Computed values

Within DFT-r2SCAN, Zr2Si2SbTe (space group P21/m) is found to have an E_form of -0.70 eV atom⁻¹.
AlGa₁₅NiO₄₀Sn₇ (space group No. 1) was studied in r2SCANh, where its E_form equals -1.92 eV atom⁻¹.
Al₃Ca₈ (space group No. 12) was studied in DFT-r2SCAN, where its E_form equals -0.17 eV atom⁻¹.
Within DFT-r2SCAN, Ag₂Sn₅Te₈Y (space group No. 139) is found to have an E_form of -0.40 eV atom⁻¹.
Within DFT-r2SCAN, Ir₃O₁₄Pb₄W (space group No. 166) is found to have an E_form of -1.28 eV atom⁻¹.
Within DFT-r2SCAN, OZr₃ (space group No. 193) is found to have an E_form of -1.44 eV atom⁻¹.
N₁₁Tb₆Zr₆ (space group No. 8) was studied in DFT-r2SCAN, where its E_form equals -1.88 eV atom⁻¹.
Within DFT-r2SCAN, C₇Ti₃W₄ (space group No. 194) is found to have an E_form of -0.55 eV atom⁻¹.